Computed values

Q: What does r2SCAN give for the (150) surface plane of orthorhombic magnesium hafnium nitride (MgHf<sub>2</sub>N<sub>3</sub>) (No. 71)?
A: The work function is 2.20 eV.

Q: What does r2SCAN give for monoclinic CaY<sub>3</sub>O<sub>2</sub>N<sub>2</sub>(31-1) (No. 12)?
A: The work function is 2.20 eV.

Q: What does r2SCAN give for orthorhombic Tb-Re-Co compound TbReCo(101) (No. 74)?
A: The work function is 2.54 eV.

Q: What does r2SCAN give for the (021) surface plane of orthorhombic calcium platinum oxide (CaPt<sub>3</sub>O<sub>6</sub>) (No. 71)?
A: The work function is 5.77 eV.